Simulation summary

(100)-oriented orthorhombic Ni1 Pd1 Si2 surface in Pmn21, thickness t = 10.2 Å by PBEsol → γ_surf 1.8 J/m^2
(100)-oriented orthorhombic Ni1 Si1 surface in Pmmn, thickness t = 4.4 Å by r2SCAN → mean nearest-neighbour (NN) spacing 2.292 Å, separation of the film's two opposite outermost atomic planes 2.829 Å, minimum atomic pair distance r_min 2.268 Å